According to r2SCAN+rVV10//rev-vdW-DF2, solid Er(bipy)(C6H9O2)3 (C6H9O2 has SMILES CCC(=O)C=C(C)[O-]) (molecular solid, P21/c, 4 f.u. per primitive cell) (remark: the same calculation in rev-vdW-DF2 missed its lab check on differences between like compounds) has an energy of sublimation in the static-lattice approximation of 224.3 kJ/mol and an estimated sublimation enthalpy ΔH$_{sub}$ at 298 K (static ΔE$_{sub}$ − 2RT) of 219.3 kJ/mol.

At the r2SCAN+rVV10//rev-vdW-DF2 level, the sublimation 1/2 Ti2(hmds)2(C3H9NSi)2(NMe2)2(s) → TiC11H33N3Si3(g) (C3H9NSi has SMILES C[Si](C)(C)[N-2]) (molecular solid, C2/c, 2 f.u. per primitive cell) (remark: the same calculation in rev-vdW-DF2 missed its lab check on differences between like compounds) shows an energy of sublimation in the static-lattice approximation of 260.7 kJ/mol and an estimated sublimation enthalpy ΔH$_{sub}$ at 298 K (static ΔE$_{sub}$ − 2RT) of 255.8 kJ/mol.

At the r2SCAN+rVV10//rev-vdW-DF2 level, solid Fe(C20H28) (C20H28 has SMILES CC(C)(C)C([c-]1cccc1)C([c-]1cccc1)C(C)(C)C) (molecular crystal, space group C2, 3 formula units per primitive cell, an ordered model of a disordered crystal) (remark: the same calculation in rev-vdW-DF2 missed its lab check on differences between like compounds) shows an energy of sublimation in the static-lattice approximation of 117.8 kJ/mol and an estimated sublimation enthalpy ΔH$_{sub}$ at 298 K (static ΔE$_{sub}$ − 2RT) of 112.9 kJ/mol.

At the r2SCAN-D4//rev-vdW-DF2 level, the sublimation 1/2 Al2(C9H14N2)2(Me)2(s) → AlC10H17N2(g) (C9H14N2 has SMILES CC(C)(C)[N-]Cc1ccc[n-]1) (molecular crystal, space group P21/c, 4 formula units per primitive cell) (remark: the same calculation in rev-vdW-DF2 missed its lab check on differences between like compounds) shows an energy of sublimation in the static-lattice approximation of 194.5 kJ/mol and an estimated sublimation enthalpy ΔH$_{sub}$ at 298 K (static ΔE$_{sub}$ − 2RT) of 189.5 kJ/mol.